* SrB6 (Pm-3m), -2.25% uniaxial strain along [110]: r2SCAN meta-GGA cell volume per atom 10.4 Å³/atom